[r²SCAN] orthorhombic Ru3Al2B2 (space group Cmmm, no. 65): average DOS within approximately ±0.2 eV of the Fermi level = 0.357 states/eV per atom
[LDA] monoclinic V4Rh (space group C2/m, no. 12): average DOS within approximately ±0.2 eV of the Fermi level = 0.861 states/eV per atom
[r2SCAN+SOC] Sr2PdIn2 (space group C2/m), (001) surface, 11.0 Å film (remark: doubtful): average DOS within approximately ±0.2 eV of the Fermi level = 0.690 states/eV per atom
[r2SCAN+SOC] hexagonal MgLaZn (space group P-62m, no. 189): average DOS within approximately ±0.2 eV of the Fermi level = 0.873 states/eV per atom
[r2SCAN+rVV10] orthorhombic Zr2Al3 (1 0 0) (space group Fdd2, no. 43), 11.9 Å thick film: average DOS within approximately ±0.2 eV of the Fermi level = 0.601 states/eV per atom
[PBEsol] tetragonal VCu2 (1 1 0) (space group I4/mmm, no. 139), 8.8 Å thick film: average DOS within approximately ±0.2 eV of the Fermi level = 0.900 states/eV per atom
[PBEsol] TiV2Cr (space group P4/mmm), (110) surface, 8.3 Å film: average DOS within approximately ±0.2 eV of the Fermi level = 1.168 states/eV per atom
[PBEsol] monoclinic TiCoNi4Al4 (0 1 0) (space group Cm, no. 8), 8.1 Å thick film: average DOS within approximately ±0.2 eV of the Fermi level = 0.631 states/eV per atom
[PBEsol] orthorhombic VCr5 (space group Cmmm, no. 65): average DOS within approximately ±0.2 eV of the Fermi level = 0.561 states/eV per atom, isotropic shear modulus μ (Hill approximation) = 122.5 GPa, Hill Young's modulus EH = 319.1 GPa, polycrystalline Poisson's ratio ν (Hill average) = 0.302, longitudinal sound velocity vl (polycrystalline) = 7.561 km/s, aggregate shear-wave velocity VS = 4.028 km/s
[PBEsol] tetragonal CaTi2Ga4 (1 0 0) (space group I4/mmm, no. 139), 10.2 Å thick film: average DOS within approximately ±0.2 eV of the Fermi level = 0.734 states/eV per atom
[r²SCAN] IrAl3 (space group Cmcm): average DOS within approximately ±0.2 eV of the Fermi level = 0.202 states/eV per atom
[r²SCAN] Au3In5Sn (space group Imm2): average DOS within approximately ±0.2 eV of the Fermi level = 0.322 states/eV per atom
[LDA] orthorhombic RuIrO4 (space group Cmmm, no. 65): average DOS within approximately ±0.2 eV of the Fermi level = 0.470 states/eV per atom
[PBEsol] Zr2CrZn (space group P4/mmm): average DOS within approximately ±0.2 eV of the Fermi level = 1.062 states/eV per atom, ⟨vF⟩ = 2.948 10⁵ m/s, isotropic shear modulus μ (Hill approximation) = 32.83 GPa, Hill Young's modulus EH = 90.72 GPa, elastic stiffness c11 = 200.1 GPa, elastic stiffness c12 = 104.0 GPa
[r²SCAN] Ni4Al, (001) film, about 7 Å thick, with Mo for the outermost Al: average DOS within approximately ±0.2 eV of the Fermi level = 1.010 states/eV per atom
[LDA] Au4Ag3In2, slab cut parallel to the (001) plane, ~8 Å thick, indexed on the ordered crystal's axes, outermost Ag replaced by Ni: average DOS within approximately ±0.2 eV of the Fermi level = 0.555 states/eV per atom
[HSE06] AgCu7, slab cut parallel to the (100) plane, thickness: approx. 7 Å: average DOS within approximately ±0.2 eV of the Fermi level = 0.232 states/eV per atom
[HSE06] Ta5W4Cu (space group P4/mmm): average DOS within approximately ±0.2 eV of the Fermi level = 0.693 states/eV per atom
[HSE06] La3Pd3Ge, slab cut parallel to the (010) plane, approximately 9 Å thick, indexed in the unit cell of the ordered structure: average DOS within approximately ±0.2 eV of the Fermi level = 0.548 states/eV per atom
[HSE06] Ta2Al3, slab cut parallel to the (100) plane, ~9 Å thick, outermost Al replaced by Ge: average DOS within approximately ±0.2 eV of the Fermi level = 0.369 states/eV per atom
[r2SCAN+SOC] monoclinic AuSn2 (0 0 1) (space group C2/c, no. 15), 6.4 Å thick film (remark: doubtful): average DOS within approximately ±0.2 eV of the Fermi level = 0.534 states/eV per atom
[vdW-DF-cx] hexagonal Ru3Ir (11-20) (space group P-6m2, no. 187), 4.0 Å thick film (remark: doubtful): average DOS within approximately ±0.2 eV of the Fermi level = 1.617 states/eV per atom
[MVS] monoclinic Pd5Au (1 0 0) (space group C2/m, no. 12), 11.3 Å thick film: average DOS within approximately ±0.2 eV of the Fermi level = 1.889 states/eV per atom
[PBEsol] orthorhombic Ca2Au3Al4Si2 (1 1 0) (space group Cmmm, no. 65), 12.2 Å thick film (remark: doubtful): average DOS within approximately ±0.2 eV of the Fermi level = 0.393 states/eV per atom